First-principles data

Rb2BaO2 in P-3m1 | r2SCAN+rVV10 shifted to the HSE06 gap | calculated absorption edge offset above E_g: 0.43 eV | E_onset (direct absorption, α = 10/μm): 3.28 eV | direct absorption coefficient at 589 nm: 0.00 per μm | maximum theoretical PV efficiency for a 0.5-micrometer-thick absorber (direct absorption only): 5.2 %
KSnBi in P6_3mc | r2SCAN+rVV10 shifted to the HSE06 gap | calculated absorption edge offset above E_g: 0.11 eV | E_onset (direct absorption, α = 10/μm): 1.40 eV | direct absorption coefficient at 589 nm: 42 per μm | maximum theoretical PV efficiency for a 0.5-micrometer-thick absorber (direct absorption only): 0.4 %
ordered In0.5Al0.5F2 in C2/m | r2SCAN+rVV10 shifted to the HSE06 gap | calculated absorption edge offset above E_g: 0.02 eV | E_onset (direct absorption, α = 10/μm): 2.86 eV | direct absorption coefficient at 589 nm: 0.00 per μm | maximum theoretical PV efficiency for a 0.5-micrometer-thick absorber (direct absorption only): 6.8 %
Rb3Tb2HoTe6 in C2/m | r2SCAN+rVV10 shifted to the HSE06 gap (remark: 4f levels left out) | calculated absorption edge offset above E_g: 0.95 eV | E_onset (direct absorption, α = 10/μm): 2.95 eV | direct absorption coefficient at 589 nm: 0.00 per μm | maximum theoretical PV efficiency for a 0.5-micrometer-thick absorber (direct absorption only): 3.7 %
Cs2AuI4 in P4/mmm | r2SCAN+rVV10 shifted to the HSE06 gap | calculated absorption edge offset above E_g: 0.14 eV | E_onset (direct absorption, α = 10/μm): 1.04 eV | direct absorption coefficient at 589 nm: 0.011 per μm | maximum theoretical PV efficiency for a 0.5-micrometer-thick absorber (direct absorption only): 17.0 %
NaFeSe2 in C2/c | r2SCAN shifted to the HSE06 gap | calculated absorption edge offset above E_g: 0.16 eV | E_onset (direct absorption, α = 10/μm): 2.40 eV | direct absorption coefficient at 589 nm: 0.00 per μm | maximum theoretical PV efficiency for a 0.5-micrometer-thick absorber (direct absorption only): 15.0 %
LiErSe2 in R-3m | r2SCAN shifted to the HSE06 gap (remark: 4f levels left out) | calculated absorption edge offset above E_g: 1.30 eV | E_onset (direct absorption, α = 10/μm): 3.74 eV | direct absorption coefficient at 589 nm: 0.00 per μm | maximum theoretical PV efficiency for a 0.5-micrometer-thick absorber (direct absorption only): 0.3 %
Li2MgPuSe4 in P2/m | r2SCAN shifted to the HSE06 gap | calculated absorption edge offset above E_g: 0.25 eV | E_onset (direct absorption, α = 10/μm): 1.76 eV | direct absorption coefficient at 589 nm: 14 per μm | maximum theoretical PV efficiency for a 0.5-micrometer-thick absorber (direct absorption only): 26.0 %
technetium tetrabromide in P2/c | r2SCAN+rVV10 shifted to the HSE06 gap | calculated absorption edge offset above E_g: 0.05 eV | E_onset (direct absorption, α = 10/μm): 2.50 eV | direct absorption coefficient at 589 nm: 0.00 per μm | maximum theoretical PV efficiency for a 0.5-micrometer-thick absorber (direct absorption only): 15.2 %
PbAmF7 in P2_1 | r2SCAN shifted to the HSE06 gap | calculated absorption edge offset above E_g: 0.03 eV | E_onset (direct absorption, α = 10/μm): 2.18 eV | direct absorption coefficient at 589 nm: 3.2 per μm | maximum theoretical PV efficiency for a 0.5-micrometer-thick absorber (direct absorption only): 22.2 %
Cs2Na2ZrTe4 in C222 | r2SCAN+rVV10 shifted to the HSE06 gap | calculated absorption edge offset above E_g: 0.23 eV | E_onset (direct absorption, α = 10/μm): 2.91 eV | direct absorption coefficient at 589 nm: 0.00 per μm | maximum theoretical PV efficiency for a 0.5-micrometer-thick absorber (direct absorption only): 9.0 %
SrCe2PN5 in I4/mcm | r2SCAN shifted to the HSE06 gap | calculated absorption edge offset above E_g: 0.36 eV | E_onset (direct absorption, α = 10/μm): 1.97 eV | direct absorption coefficient at 589 nm: 15 per μm | maximum theoretical PV efficiency for a 0.5-micrometer-thick absorber (direct absorption only): 20.5 %
SrWF6 in R-3 | r2SCAN+U shifted to the HSE06 gap | calculated absorption edge offset above E_g: 4.06 eV | E_onset (direct absorption, α = 10/μm): 6.41 eV | direct absorption coefficient at 589 nm: 0.00 per μm | maximum theoretical PV efficiency for a 0.5-micrometer-thick absorber (direct absorption only): 1.2 %
NaTlHgS2 in C2/m | r2SCAN+rVV10 shifted to the HSE06 gap | calculated absorption edge offset above E_g: 0.28 eV | E_onset (direct absorption, α = 10/μm): 2.17 eV | direct absorption coefficient at 589 nm: 4.6 per μm | maximum theoretical PV efficiency for a 0.5-micrometer-thick absorber (direct absorption only): 20.9 %
SrTl2Po2 in R-3m | r2SCAN+rVV10 shifted to the HSE06 gap | calculated absorption edge offset above E_g: 0.66 eV | E_onset (direct absorption, α = 10/μm): 2.34 eV | direct absorption coefficient at 589 nm: 3.4 per μm | maximum theoretical PV efficiency for a 0.5-micrometer-thick absorber (direct absorption only): 14.2 %
CsKSnI4 in I4mm | r2SCAN+rVV10 shifted to the HSE06 gap | calculated absorption edge offset above E_g: 0.00 eV | E_onset (direct absorption, α = 10/μm): 1.78 eV | direct absorption coefficient at 589 nm: 13 per μm | maximum theoretical PV efficiency for a 0.5-micrometer-thick absorber (direct absorption only): 33.1 %